Computed values

1. Pd8Cu2Sn (C2/m): DFT (r2SCAN) second-order elastic constant C$_{44}$ 71.5 GPa, second-order elastic constant C$_{55}$ 30.8 GPa, second-order elastic constant C$_{66}$ 70.6 GPa, second-order elastic constant C$_{15}$ -23.4 GPa, second-order elastic constant C$_{25}$ 0.2 GPa, second-order elastic constant C$_{35}$ 18.4 GPa
2. SrSiO$_{3}$ (Pna2$_{1}$): DFT (r2SCAN) conduction-band effective mass 0.52 m_0
3. PbMnH2Cl8 (C2/m): r²SCAN+U+rVV10 EFG V$_{zz}$ (Pb) -22.9 ×10²¹ V/m², η$_{Q}$(Pb) 0.65, EFG V$_{zz}$ (Mn) -2.87 ×10²¹ V/m², η$_{Q}$(Mn) 0.18, size of the Mn NMR quadrupolar coupling C$_{Q}$ 22.9 MHz, highest ν$_{NQR}$(Mn) 6.83 MHz
4. RbNa$_{6}$Hg$_{4}$ (P$\bar{6}$m2): DFT (r2SCAN) EFG V$_{zz}$ (Rb) 0.63 ×10²¹ V/m², η$_{Q}$(Rb) 0.00, size of the Rb NMR quadrupolar coupling C$_{Q}$ 2.04 MHz, highest ν$_{NQR}$(Rb) 1.02 MHz